DFT results

When MnP2S6 [C2, #5] (for T = 600 K) is calculated with r2SCAN+rVV10, the median MFP of heat-carrying phonons is 34 nm, the v_median of heat-carrying phonons is 3.1 km/s and the median τ of heat-carrying phonons is 9.4 ps.
We ran r2SCAN on InBa2O3Br [P4/nmm, #129] and found that its max. phonon frequency is 619 cm^-1, its highest zone-centre LO frequency is 619 cm^-1, its DOS-weighted average phonon frequency ω_av is 205 cm^-1, its Debye temperature from the mean lattice vibrational frequency is 393 K, its largest phonon DOS gap is 0 cm^-1 and its energy of zero-point lattice vibrations is 38.1 meV atom⁻¹.
When electrons in BaCa(SO4)2 [P-3m1] is calculated with r2SCAN+SOC, the thermopower at 600 K for a doping level of 1e+18 cm⁻³ is -534 μV/K, the thermopower at 600 K for a doping level of 1e+19 cm⁻³ is -337 μV/K, the thermopower at 600 K for a doping level of 1e+20 cm⁻³ is -155 μV/K and the thermopower at 600 K for a doping level of 1e+21 cm⁻³ is -40 μV/K.
We ran r2SCAN on Hg2P3Cl [C2/c] (at 600 K) and found that its cubic-to-harmonic force ratio in percent at classical thermal displacements is 22, its four-phonon scattering as a percentage of all scattering of heat-carrying phonons is 40 and its Wigner coherence term as a percentage of total κ_L is 20.
We ran r2SCAN+U+rVV10 on CrLiRb2I6 [C2/m, #12] (remark: without LO-TO splitting) and found that its highest Γ-point phonon frequency is 272 cm^-1.
When MgSb4Te7 [P-3m1, #164] (for T = 300 K) is calculated with r2SCAN+rVV10, the phonon frequency below which 50% of the heat is carried is 36 cm^-1 and the phonon frequency below which 90% of the heat is carried is 95 cm^-1.
When Rh2ZnSe4 [Fd-3m, #227] is calculated with HSE06+SOC, the intrinsic carrier concentration at 600 K is 3.7e+15 cm^-3 and the intrinsic carrier concentration at 900 K is 2.9e+17 cm^-3.
We ran r2SCAN+rVV10 on AsI3 (arsenic triiodide) [R-3, #148] and found that its max. phonon frequency is 215 cm^-1, its highest zone-centre LO frequency is 215 cm^-1, its DOS-weighted average phonon frequency ω_av is 89 cm^-1, its Debye temperature from the mean lattice vibrational frequency is 170 K, its largest phonon DOS gap is 24 cm^-1 and its energy of zero-point lattice vibrations is 16.5 meV atom⁻¹.